Formula, Space group, Method, Remark, Result
TiAs2O6H2, P-3, rVV10, -, directional harmonic mean hole mass ⟨1/mh*⟩⁻¹ 1.024 m_e; GH 32.85 GPa; Hill-averaged Young's modulus 76.66 GPa; C11 111.6 GPa; C12 1.79 GPa
Cd5OS4, I-4m2, r²SCAN, -, directional harmonic mean hole mass ⟨1/mh*⟩⁻¹ 0.358 m_e
Ba2SrSiO5, I4/mcm, r²SCAN+D3(BJ), doubtful, directional harmonic mean hole mass ⟨1/mh*⟩⁻¹ 1.164 m_e
HgSnS, P3m1, MS0, doubtful: the gap is so narrow that the bands may be inverted, directional harmonic mean hole mass ⟨1/mh*⟩⁻¹ 0.482 m_e